DFT-r2SCAN run on B1 Co1 Zn1 (P-1) finished: mass density = 7.41 g/cc, decomposition energy (negative if stable) = 37 meV per atom, atomisation energy per atom = 4.29 eV/atom, electronic density of states at the Fermi level N(E_F) = 0.20 per eV per atom
r2SCAN+DMFT at 600 K with a fixed double counting, paramagnetic run on Co4 Cr2 P3 (P-6), double counting: fixed, bands: r2scan, kelvin: 600 finished: paramagnetic DMFT band gap = 0.0 eV, instantaneous local moment (DFT+DMFT) = 2.5 Bohr magnetons
DFT-r2SCAN run on K5BaNb6O18 (P4/mmm) finished: mass density = 5.02 g/cc, decomposition energy (negative if stable) = 2 meV per atom, atomisation energy per atom = 6.05 eV/atom, electronic density of states at the Fermi level N(E_F) = 0.13 per eV per atom
PBEsol+DMFT at 600 K with a fixed double counting, paramagnetic run on Cr1 Ni1 Si1 (Pnma), double counting: fixed, bands: pbesol, kelvin: 600 finished: paramagnetic DMFT band gap = 0.0 eV, largest long-lived local moment of the paramagnet along a single axis from dynamical mean-field theory = 2.74 Bohr magnetons, largest unscreened (instantaneous) local moment along one axis within DMFT = 3.21 Bohr magnetons
DFT-r2SCAN run on (11-1)-oriented La2 Mo1 O6 surface (P-1) finished: γ_surf = 0.15 J m⁻²
DFT-r2SCAN run on Cd2 O4 Si1 (I4/mmm) finished: modulus of rigidity = 82.6 GPa, elastic modulus (E) = 218 GPa
r2SCAN+rVV10 run on Sc3TiMnP5 (Pm) (remark: the magnetic order is undecided) finished: magnetic moment per atom = 0.37 μB/atom
DFT-r2SCAN run on B1 Co2 (Immm), no spin finished: formation energy per atom = 0.11 eV/atom
DFT-r2SCAN run on Co1 Ni1 Pd4 Si3 (Amm2) finished: volume per atom = 13.3 A^3/atom
r2SCAN+U run on Sr3CoRuO6 (C2/c) finished: volume per atom = 13.6 A^3/atom
DFT-r2SCAN run on O4 Pd2 Sc1 (I41/a) finished: mass density = 7.03 g/cc, decomposition energy (negative if stable) = 33 meV per atom, atomisation energy per atom = 5.07 eV/atom, electronic density of states at the Fermi level N(E_F) = 0.15 per eV per atom
r2SCAN+U run on Co1 O6 Sc2 Zr1 (Ibca) finished: decomposition energy (negative if stable) = 27 meV per atom
DFT-r2SCAN run on CaHf5Pd (P4/nmm) finished: formation energy per atom = -0.12 eV/atom
DFT-r2SCAN run on Mo1 Si3 W2 (P4/nmm) finished: calculated bandgap energy = 0.00 eV
DFT-r2SCAN run on (100)-oriented B9 Be1 Nb4 V12 surface (P4/mcc) finished: γ_surf = 3.48 J m⁻²
r2SCAN+rVV10 run on rock-salt RbF finished: modulus of rigidity = 15 GPa, elastic modulus (E) = 38 GPa [experimental value: shear modulus 13 GPa (rocksalt), Young's modulus 33.35 GPa (NaCl structure, polycrystal, 298 K, Voigt-Reuss-Hill average of single-crystal constants, from single-crystal elastic constants)]